- trigonal LiInRuH6 (P312, #149): r2SCAN+D3(BJ)-ATM energy of formation -0.15 eV/atom
- triclinic KGaSiSeS3 (P1, #1): SevenNet-l3i5 (machine-learned potential) energy of formation -0.83 eV/atom
- orthorhombic Sc4As3Te (Cmmm, #65): MS-B86bl energy of formation -1.39 eV/atom
- tetragonal Ba2Sr2Mg4SiGe3 (I4mm, #107): HSE06 energy of formation -0.56 eV/atom
- tetragonal MgAg2SiTe4 (I-4, #82): r2SCAN energy of formation -0.34 eV/atom
- hexagonal VZn2 (P6/mmm, #191): r2SCAN (remark: not the ground state; doubtful) energy of formation 0.06 eV/atom
- tetragonal Hg2SnSiSb4 (I-4, #82): PBEsol energy of formation 0.09 eV/atom
- HfW2N3 (R32): PBEsol energy of formation -0.85 eV/atom
- tetragonal Fr2RbBiH2F4 (I4/mmm, #139): LAK (remark: doubtful: it includes the strain energy of another functional's geometry) energy of formation -1.92 eV/atom
- CaBi2S4 (R-3m): LDA energy of formation -0.98 eV/atom
- trigonal La2Zn3 (P-3m1, #164): vdW-DF-cx energy of formation -0.16 eV/atom
- hexagonal Nb5AlC2 (P-6m2, #187): OFR2 (remark: doubtful: it includes the strain energy of another functional's geometry) energy of formation -0.46 eV/atom